{"formula": "SnRhYb", "sg": "P6̄2m", "xc": "DFT (r2SCAN)", "width of hyperbolic range [eV]": 0.00, "mean interband ε2 from 800 to 2500 nm": 49}
{"formula": "Pd₇MgSb₂", "sg": "I4/mmm", "xc": "DFT (r2SCAN)", "states at the Fermi level per eV per atom of its element (Pd 4d)": 0.17, "states at the Fermi level per eV per atom of its element (Sb 5s)": 0.049, "states at the Fermi level per eV per atom of its element (Sb 5p)": 0.39}
{"formula": "Ni₃Ge", "sg": "Pmmn", "xc": "DFT (r2SCAN)", "interband ε2 (0.5 eV)": 79, "interband ε2 (0.75 eV)": 44, "interband ε2 (1 eV)": 34, "interband ε2 (1.25 eV)": 29, "interband ε2 (1.5 eV)": 25, "interband ε2 (2 eV)": 17}
{"formula": "TlYbS2", "sg": "R-3m", "xc": "DFT (r2SCAN)", "mean Bader charge (Tl) [e]": 0.63, "mean Bader charge (Yb) [e]": 1.84, "mean Bader charge (S) [e]": -1.23}